Relaxed structures from a DFT study of interstitial Cu at the perfect screw dislocation in InP (F-43m)

They can include metastable forms and reference structures, such as a clean host or a free molecule. Learned potentials proposed many of the starting structures, and made any amorphous part.

The defect in the dipole's cell (CuIn288P288, net moment 1 μB), relaxed in r2SCAN:
577
Lattice="22.1075 -20.4519 2.0873 21.4886 20.4519 -2.0897 0 0 16.707" pbc="T T T"
In 31.318 10.646 -1.014
P 14.396 9.729 -0.813
P 28.897 9.839 -0.794
In 14.392 7.173 -0.714
P 26.494 6.423 -0.603
P 21.65 9.803 -0.57
In 16.805 10.59 -0.641
In 24.059 10.676 -0.611
P 16.806 13.146 -0.608
In 26.462 14.109 -0.636
P 19.252 6.374 -0.547
In 21.659 7.247 -0.524
P 24.052 13.235 -0.538
In 19.209 14.021 -0.509
In 19.281 3.822 -0.388
P 19.191 16.575 -0.344
In 21.588 17.462 -0.32
In 42.387 0.418 0.033
P 21.505 20.008 -0.015
In 6.025 0.5 0.108
In 31.274 0.552 0.3
P 26.752 -3.799 0.4
In 14.697 -3.074 0.41
P 5.919 3.038 0.416
In 29.167 -2.92 0.494
In 37.421 3.766 0.474
P 12.346 -4.046 0.738
P 35.029 2.855 0.683
In 8.328 3.851 0.677
P 31.634 -7.212 0.849
In 12.284 -6.563 0.822
P 8.33 6.417 0.78
In 32.547 7.242 0.942
P 10.751 9.778 1.011
P 32.55 9.802 1.04
In 10.748 7.214 1.126
P 9.836 -7.247 1.188
In 34.037 -6.379 1.226
In 13.176 10.582 1.243
P 34.008 -3.794 1.318
In 30.121 3.968 1.34
P 30.112 6.502 1.263
In 27.692 10.702 1.324
P 13.231 2.891 1.374
P 15.616 6.338 1.411
P 27.696 13.265 1.416
P 11.149 -0.613 1.519
In 18.027 7.2 1.525
In 25.282 7.28 1.488
P 18.021 9.757 1.462
P 25.28 9.838 1.465
In 20.429 10.63 1.52
In 15.587 13.992 1.47
P 4.945 -3.784 1.647
In 36.441 -3.044 1.644
In 7.342 -2.875 1.566
P 27.74 3.017 1.637
In 15.628 3.78 1.576
P 22.875 6.405 1.57
P 20.421 13.186 1.577
In 22.826 14.061 1.571
P 20.493 2.966 1.731
In 22.893 3.848 1.723
P 22.795 16.615 1.749
In 13.458 0.383 1.999
In 20.587 0.421 2.047
In 27.704 0.451 1.97
P 18.196 -0.467 2.103
P 36.324 -0.5 2.054
P 25.33 -0.417 2.055
In 38.737 0.388 2.118
In 2.391 0.457 2.088
P 7.239 -0.354 2.174
P 20.809 -17.485 2.408
In 23.21 -16.597 2.414
P 23.099 -3.836 2.383
In 18.279 -3.015 2.379
In 25.502 -2.952 2.436
P 15.881 -3.893 2.523
P 38.668 2.928 2.516
In 4.721 3.879 2.522
P 23.184 -14.042 2.565
In 18.337 -13.253 2.612
In 25.592 -13.172 2.642
In 20.739 -9.821 2.613
P 20.727 -7.264 2.556
In 23.134 -6.389 2.562
P 15.926 -14.124 2.723
P 18.33 -10.694 2.67
P 25.591 -10.612 2.668
P 28.005 -7.176 2.714
In 15.893 -6.447 2.665
P 30.459 -3.75 2.694
In 11.037 -3.017 2.698
In 27.999 -9.735 2.808
P 9.553 3.125 2.837
In 13.486 -9.854 2.891
P 13.489 -7.3 2.924
In 30.427 -6.324 2.894
In 33.788 3.791 2.858
P 33.785 6.357 2.971
In 9.486 0.59 3.089
In 31.257 0.615 3.191
In 31.328 10.678 3.165
P 35.291 -7.317 3.291
In 8.626 -6.328 3.321
P 11.985 6.346 3.266
P 31.35 3.153 3.411
In 11.989 3.775 3.388
In 28.896 7.309 3.388
P 14.387 9.753 3.376
P 28.905 9.864 3.396
P 8.663 -3.755 3.518
In 32.84 -3.009 3.483
In 14.396 7.192 3.47
In 16.801 10.598 3.537
In 26.461 14.096 3.537
P 19.244 6.356 3.632
P 26.493 6.441 3.575
P 21.648 9.792 3.607
In 24.056 10.666 3.567
P 16.797 13.155 3.57
P 24.052 13.223 3.638
P 37.691 -3.905 3.704
P 16.853 2.921 3.714
In 26.51 3.885 3.701
In 21.651 7.235 3.652
In 19.203 14.027 3.671
In 3.706 -2.95 3.782
In 40.086 -3.023 3.844
P 24.111 3.006 3.826
In 19.262 3.799 3.794
P 19.177 16.583 3.84
In 21.576 17.469 3.864
P 40.022 -0.474 4.14
P 21.792 -0.444 4.149
P 29.012 -0.352 4.064
In 16.892 0.384 4.13
In 24.164 0.46 4.123
P 14.454 -0.486 4.245
P 3.539 -0.416 4.168
In 42.407 0.419 4.179
In 5.91 0.458 4.25
P 21.475 20.015 4.178
In 35.271 0.38 4.254
P 24.428 -17.449 4.483
In 19.585 -16.644 4.524
P 19.492 -3.873 4.476
In 21.889 -2.989 4.45
In 19.519 -6.426 4.641
P 26.739 -3.782 4.572
In 14.633 -3.031 4.585
P 5.944 3.02 4.596
P 19.559 -14.087 4.683
P 26.804 -14.018 4.737
In 21.966 -13.208 4.661
P 21.958 -10.65 4.704
In 24.368 -9.776 4.743
P 17.115 -7.3 4.738
P 24.359 -7.218 4.67
In 29.139 -2.876 4.652
P 32.953 -0.614 4.681
In 37.441 3.782 4.653
In 14.714 -13.273 4.846
In 17.122 -9.854 4.773
In 26.769 -6.341 4.768
In 29.212 -13.167 4.922
P 14.716 -10.721 4.935
P 29.21 -10.612 4.913
P 12.193 -3.775 4.888
P 35.044 2.894 4.856
In 8.327 3.965 4.899
P 31.636 -7.248 5.026
In 12.23 -6.367 4.991
P 8.316 6.497 4.97
In 31.631 -9.806 5.145
In 32.542 7.226 5.1
P 10.752 9.789 5.19
P 32.546 9.789 5.208
In 10.755 7.228 5.301
P 9.832 -7.208 5.371
In 34.085 -6.563 5.386
P 34.145 -4.043 5.446
P 30.118 6.451 5.448
In 30.102 3.894 5.535
In 13.175 10.589 5.455
In 27.68 10.702 5.509
P 13.213 2.828 5.587
P 15.609 6.315 5.588
P 18.019 9.752 5.635
P 25.274 9.832 5.646
P 27.678 13.257 5.602
In 7.366 -2.92 5.718
P 22.871 6.405 5.75
In 18.019 7.192 5.701
In 25.277 7.274 5.672
In 20.429 10.628 5.695
P 20.426 13.186 5.749
In 15.583 13.981 5.66
In 22.833 14.065 5.744
P 4.955 -3.802 5.817
In 36.495 -3.083 5.811
P 27.707 3.046 5.809
In 15.614 3.75 5.766
P 20.497 2.966 5.907
In 22.898 3.851 5.901
P 22.81 16.622 5.918
In 9.462 0.554 6.04
In 27.762 0.501 6.095
P 18.188 -0.479 6.202
P 36.563 -0.543 6.217
P 25.376 -0.399 6.227
In 20.57 0.418 6.191
P 7.123 -0.414 6.302
In 38.897 0.393 6.285
In 2.378 0.455 6.303
In 13.354 0.346 6.433
In 18.265 -3.023 6.539
P 20.814 -17.488 6.582
In 23.212 -16.604 6.587
P 23.104 -3.829 6.568
In 25.504 -2.937 6.617
P 23.187 -14.048 6.74
P 20.731 -7.259 6.74
In 23.138 -6.384 6.743
P 15.869 -3.908 6.656
P 38.694 2.924 6.684
In 4.716 3.877 6.675
In 18.341 -13.245 6.79
In 25.593 -13.174 6.821
P 25.584 -10.619 6.843
In 20.742 -9.816 6.794
In 15.889 -6.461 6.824
P 30.404 -3.799 6.832
P 15.932 -14.112 6.91
P 18.333 -10.687 6.855
P 27.986 -7.205 6.883
P 32.952 -0.625 6.942
In 13.48 -9.859 7.026
In 27.997 -9.763 6.98
P 13.476 -7.302 7.021
P 9.543 2.989 6.967
In 33.758 3.783 7.02
In 30.403 -6.359 7.057
In 11.042 -3.126 7.131
P 33.768 6.35 7.141
In 31.318 10.652 7.338
In 32.839 -3.148 7.412
P 11.97 6.342 7.439
P 35.279 -7.31 7.538
In 8.604 -6.347 7.514
In 11.941 3.777 7.541
P 11.15 -0.611 7.611
P 31.345 3.016 7.575
In 14.392 7.169 7.646
In 28.893 7.297 7.553
P 14.397 9.724 7.555
P 28.897 9.848 7.571
P 8.613 -3.79 7.733
In 16.805 10.589 7.715
In 24.059 10.676 7.746
In 26.462 14.109 7.722
P 19.253 6.374 7.809
P 26.492 6.431 7.757
In 21.659 7.247 7.833
P 21.651 9.803 7.786
P 16.805 13.145 7.75
P 24.053 13.234 7.819
In 19.209 14.019 7.845
P 37.68 -3.918 7.913
P 16.886 2.934 7.897
In 26.512 3.876 7.913
In 40.072 -3.031 8.037
In 3.723 -2.938 7.951
P 24.109 3.003 8.009
In 19.282 3.822 7.969
P 19.19 16.573 8.013
In 21.587 17.459 8.034
P 28.856 -0.436 8.239
In 35.129 0.331 8.172
P 3.628 -0.399 8.346
P 21.757 -0.437 8.321
In 17.1 0.406 8.305
In 24.148 0.454 8.28
In 31.182 0.562 8.341
P 21.501 20.006 8.338
P 14.769 -0.532 8.398
P 39.999 -0.487 8.382
In 42.38 0.415 8.388
In 6.027 0.5 8.464
In 21.873 -2.983 8.625
P 24.42 -17.448 8.665
In 19.6 -16.634 8.7
P 19.472 -3.866 8.65
P 26.73 -3.806 8.746
In 21.972 -13.209 8.835
P 24.355 -7.228 8.848
In 19.506 -6.421 8.818
In 14.698 -3.073 8.765
In 29.142 -2.943 8.845
P 5.92 3.039 8.772
In 37.419 3.751 8.801
P 19.566 -14.082 8.858
P 26.806 -14.018 8.916
P 21.959 -10.654 8.881
In 24.368 -9.783 8.922
P 17.097 -7.29 8.917
In 26.765 -6.36 8.944
In 14.697 -13.256 9.021
In 17.106 -9.849 8.951
P 35.017 2.832 8.982
In 8.328 3.853 9.031
In 29.208 -13.146 9.132
P 14.689 -10.693 9.11
P 29.212 -10.593 9.102
P 12.347 -4.044 9.093
P 8.331 6.419 9.134
P 31.628 -7.222 9.2
In 12.285 -6.561 9.176
In 31.64 -9.787 9.326
In 32.551 7.237 9.274
P 10.749 9.783 9.366
P 32.549 9.796 9.388
P 9.837 -7.243 9.543
In 10.748 7.218 9.481
In 34.028 -6.384 9.566
P 33.998 -3.801 9.63
P 30.125 6.47 9.621
In 13.17 10.601 9.6
P 13.231 2.892 9.73
In 30.141 3.93 9.666
In 27.692 10.702 9.688
P 15.617 6.339 9.77
In 25.281 7.281 9.849
P 18.021 9.759 9.819
P 25.28 9.839 9.823
P 27.697 13.265 9.775
In 15.579 14.003 9.821
In 7.343 -2.874 9.921
P 11.15 -0.612 9.874
In 15.628 3.781 9.933
P 22.875 6.405 9.928
In 18.026 7.202 9.881
In 20.428 10.631 9.875
P 20.419 13.188 9.933
In 22.825 14.062 9.926
P 4.946 -3.784 10.003
In 36.43 -3.06 9.978
P 27.753 3.012 9.989
P 20.496 2.965 10.089
In 22.896 3.849 10.084
P 22.794 16.615 10.104
P 36.263 -0.513 10.34
In 27.69 0.446 10.321
P 25.32 -0.422 10.405
In 13.459 0.384 10.354
In 20.59 0.421 10.413
In 2.388 0.456 10.442
P 18.198 -0.467 10.463
P 7.241 -0.353 10.529
In 38.698 0.37 10.452
P 23.095 -3.839 10.737
In 18.281 -3.016 10.736
P 20.807 -17.489 10.768
In 23.208 -16.6 10.772
In 25.498 -2.958 10.792
P 23.181 -14.046 10.921
P 20.724 -7.268 10.91
In 23.131 -6.392 10.916
P 15.882 -3.894 10.878
P 38.639 2.911 10.861
In 4.72 3.88 10.877
In 18.332 -13.261 10.962
In 25.589 -13.176 10.998
P 18.326 -10.701 11.023
P 25.587 -10.617 11.022
In 20.735 -9.826 10.967
In 15.893 -6.448 11.02
P 30.439 -3.761 11.019
P 15.92 -14.137 11.068
P 27.998 -7.183 11.065
In 11.037 -3.017 11.052
In 33.814 3.832 11.135
In 13.486 -9.856 11.243
In 27.995 -9.74 11.161
In 30.421 -6.328 11.245
In 31.258 0.33 11.235
P 9.554 3.127 11.191
P 13.488 -7.302 11.278
P 33.782 6.375 11.318
In 9.488 0.592 11.443
In 31.328 10.669 11.517
P 35.279 -7.294 11.647
P 11.985 6.351 11.62
In 8.626 -6.329 11.677
In 32.803 -2.854 11.729
P 31.367 3.018 11.742
In 11.989 3.779 11.742
In 28.907 7.283 11.747
P 14.382 9.767 11.731
In 14.394 7.203 11.824
P 28.909 9.843 11.75
P 8.664 -3.755 11.873
P 26.498 6.433 11.929
In 16.798 10.607 11.89
In 24.054 10.667 11.923
P 16.79 13.166 11.923
In 26.459 14.099 11.892
P 19.243 6.356 11.986
In 21.65 7.236 12.007
P 21.647 9.794 11.961
P 24.051 13.224 11.992
In 19.198 14.032 12.024
P 37.674 -3.893 12.057
In 3.705 -2.95 12.136
P 16.853 2.919 12.069
In 19.262 3.799 12.148
In 26.524 3.877 12.061
In 40.075 -3.024 12.195
P 24.123 3.001 12.182
P 19.169 16.588 12.192
In 21.57 17.471 12.216
P 29.03 -0.377 12.379
P 39.999 -0.473 12.479
P 3.539 -0.415 12.52
P 21.811 -0.443 12.51
In 16.892 0.382 12.486
In 42.391 0.417 12.525
In 24.19 0.454 12.494
P 21.468 20.018 12.523
P 14.454 -0.487 12.6
In 35.298 0.239 12.617
In 5.91 0.459 12.603
P 24.427 -17.45 12.84
P 19.496 -3.874 12.832
In 21.895 -2.989 12.809
Cu 32.976 1.667 12.758
In 19.567 -16.654 12.878
P 26.737 -3.793 12.926
In 14.632 -3.033 12.94
P 5.946 3.021 12.949
P 19.547 -14.096 13.037
In 21.957 -13.215 13.015
P 24.355 -7.223 13.023
In 19.52 -6.427 12.996
In 29.14 -2.895 12.992
In 37.433 3.756 13.008
P 26.805 -14.017 13.091
P 21.952 -10.657 13.058
In 17.121 -9.857 13.126
In 24.363 -9.782 13.097
P 17.116 -7.302 13.092
In 26.766 -6.349 13.121
In 14.721 -13.277 13.193
P 12.192 -3.778 13.242
P 32.904 -0.583 13.222
P 34.977 2.884 13.23
In 29.213 -13.162 13.276
P 14.715 -10.725 13.287
P 29.212 -10.607 13.266
In 12.23 -6.371 13.345
In 8.328 3.969 13.253
P 8.318 6.502 13.324
P 31.637 -7.232 13.377
In 31.633 -9.79 13.498
In 32.535 7.214 13.466
P 10.752 9.8 13.543
P 32.545 9.779 13.561
P 9.832 -7.216 13.724
In 34.071 -6.479 13.726
P 34.097 -3.951 13.748
In 10.756 7.237 13.654
P 30.129 6.39 13.795
In 13.168 10.62 13.802
P 13.213 2.829 13.94
In 30.134 3.817 13.9
P 15.608 6.316 13.937
In 27.681 10.698 13.856
In 25.278 7.269 14.024
P 18.018 9.755 13.986
P 25.275 9.828 13.998
In 20.427 10.631 14.047
P 27.678 13.253 13.952
In 15.578 13.994 14.016
In 7.366 -2.92 14.072
In 15.613 3.751 14.117
P 22.871 6.403 14.101
In 18.018 7.195 14.053
P 20.424 13.189 14.1
In 22.831 14.068 14.096
P 4.954 -3.8 14.171
In 36.47 -3.074 14.171
P 27.721 3.027 14.164
P 20.499 2.964 14.258
In 22.901 3.849 14.251
P 22.808 16.624 14.269
In 9.461 0.555 14.394
In 20.577 0.416 14.546
In 27.852 0.489 14.47
P 18.193 -0.48 14.555
P 36.569 -0.537 14.627
P 25.439 -0.398 14.586
In 38.902 0.39 14.64
P 7.123 -0.414 14.655
In 2.374 0.456 14.652
In 13.352 0.346 14.785
P 20.801 -17.49 14.936
In 23.203 -16.605 14.94
P 23.115 -3.828 14.925
In 18.266 -3.024 14.893
P 15.87 -3.91 15.009
In 25.52 -2.938 14.976
P 38.676 2.92 15.048
In 4.715 3.879 15.026
P 23.183 -14.05 15.093
In 18.328 -13.258 15.146
In 20.737 -9.821 15.149
P 20.731 -7.262 15.094
In 23.14 -6.384 15.097
In 25.591 -13.174 15.174
P 18.327 -10.697 15.209
P 25.585 -10.617 15.196
P 27.993 -7.199 15.237
In 15.888 -6.463 15.178
P 30.422 -3.781 15.189
P 15.913 -14.134 15.266
In 27.999 -9.758 15.333
P 9.543 2.989 15.32
In 13.478 -9.865 15.381
P 13.475 -7.308 15.374
In 30.408 -6.339 15.41
In 11.04 -3.127 15.483
In 33.724 3.798 15.459
P 33.764 6.361 15.513
P 33.016 -0.569 15.558
In 32.858 -3.105 15.792
P 11.97 6.344 15.79
P 35.267 -7.272 15.877
In 8.604 -6.351 15.867
In 11.941 3.778 15.893
In 28.897 7.285 15.886
P 11.149 -0.612 15.964
P 31.334 2.973 15.988
P 8.613 -3.793 16.086
P 16.885 2.933 16.247
P 37.67 -3.906 16.27
In 3.721 -2.936 16.303
In 26.514 3.866 16.262
In 40.067 -3.024 16.391
P 24.109 2.999 16.357
P 28.941 -0.409 16.638
In 35.17 0.347 16.644
In 24.172 0.449 16.625
P 14.767 -0.533 16.749
P 40.009 -0.48 16.739
P 3.625 -0.397 16.695
P 21.774 -0.436 16.671
In 17.097 0.406 16.654
P 24.419 -17.447 17.015
P 19.475 -3.865 17.003
In 21.877 -2.982 16.977
In 19.586 -16.634 17.054
P 19.562 -14.082 17.212
In 21.969 -13.209 17.188
P 21.961 -10.653 17.234
P 24.362 -7.224 17.202
In 19.507 -6.421 17.171
P 26.807 -14.016 17.268
In 17.106 -9.85 17.306
In 24.37 -9.78 17.274
P 17.098 -7.29 17.271
In 26.772 -6.352 17.297
In 14.695 -13.26 17.384
In 29.209 -13.142 17.485
P 14.689 -10.695 17.464
P 29.215 -10.588 17.456
In 31.641 -9.779 17.681
